Calculated properties

- SrMgSe₂(110) (P4/mmm, no. 123), 14.8 Å thin film: r²SCAN ⟨d_NN⟩ 2.831 Å, vertical distance between the film's topmost and bottommost nuclei 12.24 Å, minimum atomic pair distance r_min 2.619 Å
- gamma-MoC (P-6m2), (11-20) surface, 5.8 Å film: GGA-PBE ⟨d_NN⟩ 2.090 Å, vertical distance between the film's topmost and bottommost nuclei 4.156 Å, minimum atomic pair distance r_min 2.027 Å
- PbSnSSe(112̄0) (R3m, no. 160), 4.2 Å thin film: GGA-PBEsol ⟨d_NN⟩ 2.665 Å, vertical distance between the film's topmost and bottommost nuclei 2.117 Å, minimum atomic pair distance r_min 2.605 Å
- ZrGeTe₄(110) (Cmc2₁, no. 36), 3.8 Å thin film: GGA-PBEsol ⟨d_NN⟩ 2.682 Å, vertical distance between the film's topmost and bottommost nuclei 4.284 Å, minimum atomic pair distance r_min 2.591 Å
- CoNi₂Si₆(100) (I4/mmm, no. 139), 5.7 Å thin film: GGA-PBE ⟨d_NN⟩ 2.320 Å, vertical distance between the film's topmost and bottommost nuclei 3.959 Å, minimum atomic pair distance r_min 2.286 Å
- ordered Mg₀.₂₅Cd₀.₂₅Zn₀.₅O(010) (Amm2, no. 38), 8.0 Å thin film: r²SCAN ⟨d_NN⟩ 1.845 Å, vertical distance between the film's topmost and bottommost nuclei 7.973 Å, minimum atomic pair distance r_min 1.758 Å
- Ni3Sn-type LaAl3 (P63/mmc), (0001) surface, 9.2 Å film: GGA-PBEsol ⟨d_NN⟩ 2.856 Å, vertical distance between the film's topmost and bottommost nuclei 6.811 Å, minimum atomic pair distance r_min 2.759 Å
- zinc-blende AlAs(110), 16.2 Å thin film: GGA-PBE ⟨d_NN⟩ 2.468 Å, vertical distance between the film's topmost and bottommost nuclei 14.65 Å, minimum atomic pair distance r_min 2.446 Å
- BaHgO₂(112̄0) (R3̄m, no. 166), 8.4 Å thin film: GGA-PBE ⟨d_NN⟩ 2.143 Å, vertical distance between the film's topmost and bottommost nuclei 5.990 Å, minimum atomic pair distance r_min 1.984 Å
- SrGaAl, (112̄0)-oriented film, thickness ~11 Å, Cd replacing the outermost Al atoms: GGA-PBEsol ⟨d_NN⟩ 2.821 Å, thickness between the outermost atoms 9.316 Å, nearest-neighbor distance between a substituted site and the rest of the film 2.606 Å
- Ta2AsP (Imm2), (010) surface, 6.8 Å film: GGA-PBE ⟨d_NN⟩ 2.524 Å, vertical distance between the film's topmost and bottommost nuclei 5.679 Å, minimum atomic pair distance r_min 2.485 Å
- Cs₂CuNbSe₄(100) (Fddd, no. 70), 7.2 Å thin film: GGA-PBEsol ⟨d_NN⟩ 2.650 Å, vertical distance between the film's topmost and bottommost nuclei 6.128 Å, minimum atomic pair distance r_min 2.276 Å
- ordered Ga₀.₇₅Al₀.₂₅As₀.₇₅Sb₀.₂₅(112̄0) (P3m1, no. 156), 10.3 Å thin film: GGA-PBE ⟨d_NN⟩ 2.496 Å, vertical distance between the film's topmost and bottommost nuclei 9.269 Å, minimum atomic pair distance r_min 2.439 Å
- ordered Hf₀.₄Zr₀.₂Ti₀.₄N(110) (I4/mmm, no. 139), 8.8 Å thin film: GGA-PBEsol ⟨d_NN⟩ 2.103 Å, vertical distance between the film's topmost and bottommost nuclei 6.778 Å, minimum atomic pair distance r_min 1.996 Å
- In2SbCl (P-6m2), sheet, 3 layers: rev-vdW-DF2 ⟨d_NN⟩ 2.879 Å, thickness between the outermost atoms 15.61 Å, average interlayer spacing 6.157 Å
- SrPd₂BiP(110) (I4mm, no. 107), 4.4 Å thin film: r²SCAN ⟨d_NN⟩ 2.529 Å, vertical distance between the film's topmost and bottommost nuclei 3.702 Å, minimum atomic pair distance r_min 2.297 Å